DFT results

According to DFT (r2SCAN), Ba2ZrFeO6 (No. 225) (at 6 GPa) (remark: doubtful: the run may have ended in a false, metastable or unconverged electronic or spin state) has a magnetization M of 0.2 μB/atom.
According to PBE+U, ordered Zn0.5Cd0.5CuF4 (No. 97) has a maximum spin magnetic moment on a single atom of 0.774 μ_B.
At the HSE06@PBE level, ordered Cs0.5Li1.5S (No. 164) shows a calculated minimum direct energy gap of 3.815 eV.
According to DFT-LDA, SnZrGe2O8 (No. 25) (remark: doubtful: it includes the strain energy of another functional's geometry) has a formation energy of -2.2 eV/atom.
At the SevenNet-l3i5 (machine-learned potential) level, La2YTiO6 (No. 156) shows a lowest q = 0 optical phonon frequency ν_opt (minus sign if imaginary) of -94.52 cm⁻¹.
At the DFT (PBE) level, Na2PtC2 (No. 164) shows a formation energy of -0.1 eV/atom.
At the PET-OMat-S (machine-learned potential) level, tungsten(VI) oxide (No. 129) (+2.25% [001] uniaxial strain) (remark: doubtful) shows an E_strain of 4.592 meV atom⁻¹ and a σ (uniaxial, tension positive) of 4.060 GPa.
Measurements on LiReO4 (phase not stated) find a formation enthalpy of -253.4 kcal/mol (298 K). According to SevenNet-l3i5 (machine-learned potential), lithium perrhenate (No. 227) has a formation energy of -1.8 eV/atom.
According to DFT-LDA, Al5BP6 (Cm) has a volume per atom of 18 Å³ per atom.
At the DFT-LDA level, Zr2Fe3Ge (P63/mmc) (-3.6% biaxial strain in the (0001) plane) shows a magnetization M of 0.6 μB/atom.
At the r2SCAN+D4 level, Ga2AlSb3 (C2/m) (-2% biaxial strain in the (001) plane) shows a density of states N(E) averaged over approximately EF ± 0.2 eV of 0.344 states/eV per atom.
According to PBE0@PBE, a 2D slab of InSbSe2Te has a calculated minimum direct energy gap of 2.202 eV.